Calculated properties

With LAK on r²SCAN+rVV10 geometries, we obtain for γ-polytype InSe (R3m) where N occupies 2% of the Se sites, dopant density 3.4 × 10²⁰ cm⁻³ (bulk, neutral dopants in a periodic supercell, site with 3 In neighbors below the layer midplane (along z), pristine r2SCAN+rVV10 lattice constants, 3m site symmetry, SOC neglected) (remark: not checked against measurements; another form is close in energy, and other methods may prefer it; its carriers are neither clearly free nor bound; the valence band edge is ill-defined) a calculated average energy of the spin-minority N p gap state, referenced to the valence-band maximum of 0.17 eV, a calculated lower edge of the minority-spin N p in-gap level relative to the valence band maximum of 0.11 eV, a calculated upper edge of the minority-spin N p in-gap level relative to the VBM of 0.20 eV, an occupation of the in-gap N p level in the minority-spin channel of 1.0 % and a share on N of the minority-spin N p level in the gap of 37 %.